Computed values

monoclinic Bi$_{2}$O(SeO$_{4}$)$_{2}$ (C2/m) was studied in r²SCAN, where its volume equals 16.4 Å³ per atom.
Within HSE, tetragonal CuScOSe (P4/nmm) is found to have a computed band gap of 2.29 eV.